Calculated properties

Crystal	Space group	Case	Functional	Result
Ge₂Ru	C2/m	-	G₀W₀@r2SCAN	hot-electron lifetime at 2 eV (G0W0) 11.2 fs; single-shot GW inelastic MFP of excited electrons at 2 eV 5.8 nm; single-shot GW inelastic MFP of excited electrons at 5 eV 2.0 nm; hot-hole lifetime at 2 eV (G0W0) 13.1 fs; inelastic scattering length of holes at 2 eV in the G0W0 approximation 3.8 nm
Hf₂NPt	Cmcm	-	G₀W₀@r2SCAN	hot-electron lifetime at 2 eV (G0W0) 7.2 fs; single-shot GW inelastic MFP of excited electrons at 2 eV 2.5 nm; single-shot GW inelastic MFP of excited electrons at 5 eV 0.8 nm; hot-hole lifetime at 2 eV (G0W0) 6.5 fs; inelastic scattering length of holes at 2 eV in the G0W0 approximation 2.27 nm
Co₅Ga	C2/m	start: r²SCAN	G₀W₀@r2SCAN	hot-electron lifetime at 2 eV (G0W0) 2.6 fs; single-shot GW inelastic MFP of excited electrons at 2 eV 1.79 nm; hot-hole lifetime at 2 eV (G0W0) 3.8 fs; inelastic scattering length of holes at 2 eV in the G0W0 approximation 0.6 nm; single-shot GW inelastic MFP of excited electrons at 5 eV 1.4 nm; ratio of majority-spin to minority-spin electron inelastic mean free paths at 2 eV (G0W0) 13.9
LiSrCu	Pnma	start: r²SCAN	G₀W₀@r2SCAN	hot-electron lifetime at 2 eV (G0W0) 3.3 fs; single-shot GW inelastic MFP of excited electrons at 2 eV 1.1 nm; hot-hole lifetime at 2 eV (G0W0) 11.9 fs; inelastic scattering length of holes at 2 eV in the G0W0 approximation 0.8 nm; single-shot GW inelastic MFP of excited electrons at 5 eV 0.3 nm